Simulation summary

Task: estimate the HSEsol result for LaLuO₃ (lanthanum lutetium oxide) in Pnma.
Answer: volume 14.3 Å³/atom

Q: What does r2SCAN give for the (01-12) surface of La2MgNi9 in R3m?
A: The γ_surf is 1.63 J/m^2.

Task: estimate the r2SCAN result for CuPdS₂ in P2₁/c.
Answer: K_0 86 GPa

Q: What does r²SCAN+rVV10 give for PtRhTe₃ in R3̄m?
A: The G-modulus is 24 GPa and the Young's modulus is 64 GPa.